* Zr3TiN4 in Pm-3m, neutral Ti vacancy, 32-atom cell: r2SCAN meta-GGA average outward movement of the atoms coordinating the defect site 0.149 Å, largest displacement magnitude among host-lattice atoms 0.149 Å
* WMoSSe₃ in P3m1, no. 156, V_Se⁰ (site 3 of 3), 24-atom simulation cell: rVV10 average outward movement of the atoms coordinating the defect site -0.032 Å, largest displacement magnitude among host-lattice atoms 0.041 Å
* Ge₅Si₇ in P3m1, no. 156, Ge_Si⁰ (site 1 of 7), 36-atom simulation cell: DFT (PBEsol) average outward movement of the atoms coordinating the defect site 0.040 Å, largest displacement magnitude among host-lattice atoms 0.043 Å
* YScSi₂O₇ in C2, no. 5, V_O⁰ (site 3 of 4), 33-atom simulation cell: DFT (PBEsol) average outward movement of the atoms coordinating the defect site -0.284 Å, largest displacement magnitude among host-lattice atoms 0.307 Å
* Mg2InAl3O8 in Cm, neutral O vacancy (site 6 of 8), 56-atom cell: DFT (PBE) average outward movement of the atoms coordinating the defect site 0.040 Å, largest displacement magnitude among host-lattice atoms 0.678 Å
* Fe4RhCo3 in P4/mmm, neutral Co vacancy (site 3 of 3), 32-atom cell: DFT (PBEsol) average outward movement of the atoms coordinating the defect site -0.071 Å, largest displacement magnitude among host-lattice atoms 0.071 Å
* Pb₃STe₂ in I4/mmm, no. 139, V_Pb⁰ (next to 1 S and 5 Te), 30-atom simulation cell: DFT (PBEsol) average outward movement of the atoms coordinating the defect site -0.046 Å, largest displacement magnitude among host-lattice atoms 0.258 Å
* ScSb₃Se₂Te₄ in Cm, no. 8, Te_Sb⁰ (site 2 of 3), 30-atom simulation cell: PBE+D3(BJ) average outward movement of the atoms coordinating the defect site 0.013 Å, largest displacement magnitude among host-lattice atoms 0.036 Å
* GaZnAlO₄ in R3m, no. 160, Ga_Al⁰, 28-atom simulation cell: DFT (PBEsol) average outward movement of the atoms coordinating the defect site 0.052 Å, largest displacement magnitude among host-lattice atoms 0.057 Å
* half-Heusler CdCuSb, Cd_Cu⁰, 24-atom simulation cell: DFT (PBE) average outward movement of the atoms coordinating the defect site 0.137 Å, largest displacement magnitude among host-lattice atoms 0.153 Å
* scheelite-type CaZnF₄, V_Zn⁰, 24-atom simulation cell: DFT (PBE) average outward movement of the atoms coordinating the defect site 0.503 Å, largest displacement magnitude among host-lattice atoms 0.914 Å
* In₄AlGaN₆ in Cm, no. 8, V_In⁰ (site 1 of 4), 36-atom simulation cell: DFT (PBE) average outward movement of the atoms coordinating the defect site 0.200 Å, largest displacement magnitude among host-lattice atoms 0.268 Å
* HfTiO₄ in P2₁, no. 4, V_O⁰ (site 4 of 4), 24-atom simulation cell: DFT (PBEsol) average outward movement of the atoms coordinating the defect site 0.025 Å, largest displacement magnitude among host-lattice atoms 0.155 Å
* WMoS₂Te₂ in P6̄m2, no. 187, S_W⁰, 24-atom simulation cell: rev-vdW-DF2 average outward movement of the atoms coordinating the defect site 0.074 Å, largest displacement magnitude among host-lattice atoms 0.099 Å
* MgZnO₂ in C2, no. 5, Mg_Zn⁰ (site 2 of 3), 36-atom simulation cell: DFT (PBEsol) average outward movement of the atoms coordinating the defect site -0.010 Å, largest displacement magnitude among host-lattice atoms 0.017 Å
* TiRuIrAl in P4mm, neutral Ti-on-Al antisite, 32-atom cell: DFT (PBEsol) average outward movement of the atoms coordinating the defect site 0.007 Å, largest displacement magnitude among host-lattice atoms 0.058 Å
* Cd3SSeTe in P3m1, neutral Cd vacancy (next to 3 S and 1 Te), 36-atom cell: r2SCAN meta-GGA average outward movement of the atoms coordinating the defect site -0.036 Å, largest displacement magnitude among host-lattice atoms 0.376 Å
* Mg₂AgCuSb₂ in R3m, no. 160, Sb_Ag⁰, 24-atom simulation cell: DFT (PBE) average outward movement of the atoms coordinating the defect site 0.162 Å, largest displacement magnitude among host-lattice atoms 0.419 Å
* CaAlAs in P3m1, no. 156, V_As⁰, 27-atom simulation cell: DFT (PBEsol) average outward movement of the atoms coordinating the defect site -0.522 Å, largest displacement magnitude among host-lattice atoms 1.357 Å
* MoAl₅ in R3̄c, no. 167, Mo_Al⁰ (next to 10 Al and 2 Mo), 48-atom simulation cell: DFT (PBE) average outward movement of the atoms coordinating the defect site -0.031 Å, largest displacement magnitude among host-lattice atoms 0.126 Å
* YNi2B2C in I4/mmm, neutral C vacancy, 30-atom cell: DFT (PBEsol) average outward movement of the atoms coordinating the defect site 0.103 Å, largest displacement magnitude among host-lattice atoms 0.103 Å
* TaNbO5 in C2/m, neutral Ta vacancy, 28-atom cell: DFT (PBE) average outward movement of the atoms coordinating the defect site 0.194 Å, largest displacement magnitude among host-lattice atoms 0.765 Å
* Hf₃ZrN₄ in Cm, no. 8, V_Hf⁰ (site 1 of 2), 40-atom simulation cell: DFT (PBE) average outward movement of the atoms coordinating the defect site 0.110 Å, largest displacement magnitude among host-lattice atoms 0.120 Å
* Zr₂TiN₃ in P3̄m1, no. 164, V_N⁰ (next to 6 Zr), 24-atom simulation cell: DFT (PBEsol) average outward movement of the atoms coordinating the defect site 0.037 Å, largest displacement magnitude among host-lattice atoms 0.037 Å